Simulation summary

Interstitial Rh in monoclinic HfO2 [P21/c] (charge 0, spin 1/2, about C1 symmetry, nucleus: Hf with 7 O at 2.13 to 2.26 Å and 1 Rh at 2.46 Å, 2.46 Å from the atom with the most spin) was studied in HSE06 hybrid DFT (remark: this charge is never the stable one), where its N↑ − N↓ in the atom's Voronoi cell equals -0.022 electrons, its PAW-sphere s spin population of the atom equals -0.001 electrons, its spin-up minus spin-down p occupation in the atom's PAW sphere equals -0.001 electrons and its d contribution to the site's PAW-sphere spin magnetisation equals -0.018 electrons.
Within HSE06 hybrid DFT, S on C's site in 4H-SiC [P63mc] (4H polytype, charge +1, spin 1/2, on the hexagonal site of C, about Cs symmetry, nucleus: Si with 4 C at 1.88 to 1.89 Å, 2.71 Å from the atom with the most spin, mean of 2 alike) is found to have a N↑ − N↓ in the atom's Voronoi cell of 0.054 electrons, a PAW-sphere s spin population of the atom of 0.002 electrons, a spin-up minus spin-down p occupation in the atom's PAW sphere of 0.004 electrons and a d contribution to the site's PAW-sphere spin magnetisation of 0.011 electrons.
F on O's site next to Ti on Zr's site in monoclinic ZrO2 [P21/c] (charge 0, spin 1/2, on the O site with 3 Zr at a mean 2.09 Å, about C1 symmetry, nucleus: Ti with 6 O at 2.03 to 2.27 Å and 1 F at 2.14 Å, part of the defect and with the most spin) was studied in PBEsol on HSE06 geometries, where its N↑ − N↓ in the atom's Voronoi cell equals 0.800 electrons.